{"compound": "K2TeBr4I2", "space_group": "I4/m", "method": "DD-r2SCANH", "computed minimum direct energy gap [eV]": 3.629}
{"compound": "monoclinic LaBiO₄", "space_group": "C2/c", "method": "WC", "computed minimum direct energy gap [eV]": 1.123}
{"compound": "rhombohedral KAg₂BiCl₆", "space_group": "R3̄", "method": "HSE06", "computed minimum direct energy gap [eV]": 4.528}
{"compound": "tetragonal InGa₂Al₂P₅", "space_group": "I4̄m2", "method": "M08-SO", "computed minimum direct energy gap [eV]": 3.948}
{"compound": "monoclinic MgGa₂Se₂Te₂", "space_group": "C2", "system": "(100) biaxial strain, ε = -1%", "method": "DD-RSH-CAM", "computed minimum direct energy gap [eV]": 2.652}
{"compound": "HfZr2TiO8", "space_group": "Cmm2", "method": "LDA", "computed minimum direct energy gap [eV]": 2.695}
{"compound": "hexagonal RbAlSi", "space_group": "P6̄m2", "system": "at the lattice parameters of CsAlSi", "method": "r2SCAN", "computed minimum direct energy gap [eV]": 0.503}
{"compound": "orthorhombic TeOBr₂", "space_group": "Pca2₁", "method": "HSE06+D3(BJ)", "remark": "doubtful: it relaxed to a cell whose proportions differ from the given one's by over 8%", "computed minimum direct energy gap [eV]": 3.143}